At the GGA-PBEsol level, monoclinic ordered LiTa<sub>0.5</sub>Nb<sub>0.5</sub>O<sub>3</sub> (No. 12) (under uniaxial strain of +1.2% in the [100] direction) (remark: doubtful) shows a directionally averaged hole effective mass (harmonic mean) of 1.536 m_0. According to SCAN, orthorhombic PbSrHfSnO<sub>6</sub> (No. 47) (remark: doubtful) has a directionally averaged hole effective mass (harmonic mean) of 1.552 m_0. According to r²SCAN, an atomically thin sheet of Bi<sub>3</sub>SbTe<sub>6</sub> (remark: doubtful) has a directionally averaged hole effective mass (harmonic mean) of 0.537 m_0. At the mBJ level, 18R-ZnS (No. 160) (under uniaxial strain of +1% in the [0001] direction) shows a directionally averaged hole effective mass (harmonic mean) of 0.635 m_0. When unstrained ZnS (phase not stated) is measured, the hole mass is 0.59 m_e. At the GGA-PBEsol level, K2TaNbO6 (P4/mmm) (+1.2% shear strain between [100] and [001]) (remark: doubtful) shows a directionally averaged hole effective mass (harmonic mean) of 1.456 m_0. According to WC, monoclinic Y<sub>2</sub>GeSiO<sub>7</sub> (No. 8) (under uniaxial strain of +1% in the [001] direction) has a directionally averaged hole effective mass (harmonic mean) of 3.118 m_0. At the GLLB-SC level, orthorhombic ordered SnS<sub>1.5</sub>Se<sub>0.5</sub> (No. 44) (under uniaxial strain of +2.4% in the [100] direction) (remark: doubtful) shows a directionally averaged hole effective mass (harmonic mean) of 0.921 m_0. According to LAK, tetragonal SrPbO<sub>3</sub> (No. 140) (remark: doubtful) has a directionally averaged hole effective mass (harmonic mean) of 0.649 m_0.